* LiK2BiCl6 (R3): DFT (PBEsol) ε(0) 14.7
* tetragonal NiCuIn4 (P4/mmm, tetragonal): DFT (PBEsol) formation enthalpy -0.10 eV/atom
* Hf3Co6AlIn2 (Immm): PBEsol+DMFT highest long-lived on-site d-electron moment in the paramagnetic (PM) phase 0.445 μB, largest equal-time local magnetic moment of any d shell 1.447 μB, quasiparticle mass enhancement 1.880
* orthorhombic TaW5 (Cmmm, orthorhombic): DFT (PBEsol) formation enthalpy -0.07 eV/atom
* stannite Ag2CoSnS4, -0.8% (100) biaxial strain: HISS magnetization M 0.00 Bohr magnetons per atom
* orthorhombic CuIr3 (Cmmm, orthorhombic): HSE06 hybrid DFT formation enthalpy 0.18 eV/atom
* Zn2Sb2O7 (C2/m): MACE-MPA-0 (machine-learned potential) Debye temperature (elastic) 318.3 K
* hexagonal HfNbCSb (P6_3mc, hexagonal): HISS+SOC electronic density of states near the Fermi level (within about 0.2 eV) 0.182 states/eV per atom
* AgBiTe2 (R-3m): LDA (VWN) electronic density of states near the Fermi level (within about 0.2 eV) 0.196 states/eV per atom, average vF 5.897 10⁵ m/s
* LaGa2Ge2 (P-3m1): r2SCAN meta-GGA electrical resistivity at 300 K 43.8 μΩ-cm
* tetragonal Ac4SeS3Br4 (I-42m, tetragonal): DFT (PBEsol) me* 0.57 m0
* orthorhombic Cd2Zn2SSe3 (Amm2, orthorhombic): CAM-B3LYP bulk modulus K 61 GPa